Calculated properties

wurtzite HgSe; DFT (LDA); heat of formation -0.2 eV atom⁻¹ [expt.: HgSe (sphalerite, F-43m): formation enthalpy -59.413 kJ/mol (298 K)]
FeMo (space group Pm-3m); DFT-r2SCAN; heat of formation 0.2 eV atom⁻¹
LaPtO<sub>4</sub> (space group P-1); optB88-vdW (remark: doubtful: it includes the strain energy of another functional's geometry); heat of formation -1.8 eV atom⁻¹
FrCs<sub>2</sub>Ag<sub>3</sub>Sb<sub>2</sub> (space group R-3m); DFT-r2SCAN; heat of formation -0.4 eV atom⁻¹
IrAg<sub>7</sub> (space group Fm-3m); RPA@r2SCAN (remark: doubtful: it includes the strain energy of another functional's geometry); heat of formation 0.2 eV atom⁻¹
ordered Sn<sub>0.5</sub>Ge<sub>0.5</sub>AlP<sub>2</sub> (space group Amm2), Amm2 order with 100% unlike pairs; DFT-r2SCAN; heat of formation -0.2 eV atom⁻¹
IrNi<sub>3</sub>SiGe (space group P-6m2); DFT-r2SCAN; heat of formation -0.3 eV atom⁻¹
Ge<sub>3</sub>Pb<sub>2</sub>C<sub>3</sub> (space group P-6m2); rev-vdW-DF2; heat of formation 2.0 eV atom⁻¹
Ag<sub>2</sub>S<sub>3</sub> (space group Immm); r2SCAN+SOC; heat of formation 0.3 eV atom⁻¹
Cd<sub>3</sub>SiS<sub>2</sub>F<sub>6</sub> (space group P-3m1); r2SCAN+D3(BJ); heat of formation -2.2 eV atom⁻¹
TiMo<sub>2</sub>Se<sub>2</sub>Te<sub>4</sub> (space group P-6m2); rev-vdW-DF2; heat of formation -0.5 eV atom⁻¹
WV<sub>3</sub>S<sub>2</sub>Se<sub>6</sub> (space group P3m1); DFT (LDA) (remark: doubtful: it includes the strain energy of another functional's geometry); heat of formation -0.8 eV atom⁻¹
SrYKSe<sub>3</sub> (space group Cmcm); DFT-r2SCAN (remark: doubtful: the cell's symmetry or starting geometry may have kept it from a lower structure); heat of formation -1.9 eV atom⁻¹
Mo4GaC2P (space group P-6m2); SCAN+rVV10; heat of formation -0.1 eV atom⁻¹
Al<sub>5</sub>AgSeS<sub>7</sub> (space group R3m); DFT-HSE06; heat of formation -1.1 eV atom⁻¹
HgBe<sub>4</sub>S<sub>2</sub>Te<sub>3</sub> (space group R3m); DFT-PBEsol; heat of formation -0.4 eV atom⁻¹
ScTiPd<sub>6</sub> (space group P4/mmm); OFR2; heat of formation -0.8 eV atom⁻¹
AgAuCu<sub>2</sub>In<sub>8</sub> (space group I4/mmm); optB86b-vdW (remark: doubtful: it includes the strain energy of another functional's geometry); heat of formation 0.0 eV atom⁻¹
ordered Al<sub>0.5</sub>Ga<sub>0.5</sub>Br<sub>3</sub> (space group Fm-3m); SevenNet-l3i5 (machine-learned potential); heat of formation -0.8 eV atom⁻¹
Si<sub>24</sub>H<sub>56</sub>BiI<sub>9</sub>N<sub>4</sub> (space group P-1); DFT-HSE06; heat of formation -0.1 eV atom⁻¹
Nb<sub>3</sub>W<sub>2</sub>Mo<sub>4</sub> (space group P-3m1); DFT-r2SCAN; heat of formation -0.1 eV atom⁻¹
YTeSe<sub>2</sub>O (space group P4/nmm); DFT-r2SCAN; heat of formation -1.7 eV atom⁻¹
ZrS2 (space group Pmmn); DFT (LDA) (remark: doubtful: it includes the strain energy of another functional's geometry); heat of formation -1.5 eV atom⁻¹ [expt.: ZrS2 (P-3m1): formation enthalpy -135.3 kcal/mol (298 K)]
Sb4S2Se3Te (space group Pm); rev-vdW-DF2; heat of formation -0.2 eV atom⁻¹
LiNa<sub>2</sub>F<sub>6</sub> (space group P321); DFT-r2SCAN; heat of formation -1.7 eV atom⁻¹
CoB<sub>2</sub>PbO<sub>6</sub> (space group R-3); RPA@r2SCAN; heat of formation -1.8 eV atom⁻¹
Ge<sub>3</sub>SeTe<sub>2</sub> (space group Pmmn); BEEF-vdW; heat of formation -0.1 eV atom⁻¹
RhPdNi2Ga2 (space group P4mm); DFT-r2SCAN; heat of formation -0.4 eV atom⁻¹
CsHgZnSe<sub>2</sub> (space group Cmme); MACE-MPA-0 (machine-learned potential); heat of formation -0.6 eV atom⁻¹
NbRh<sub>2</sub>Co (space group P4/mmm); SevenNet-0 (machine-learned potential); heat of formation -0.4 eV atom⁻¹
KNa2AsO4 (space group I-42m); DFT-HSE06; heat of formation -1.8 eV atom⁻¹
ordered Ge<sub>0.5</sub>Sn<sub>0.5</sub>PbC (space group I-4m2); rVV10 (remark: doubtful: it includes the strain energy of another functional's geometry); heat of formation 1.0 eV atom⁻¹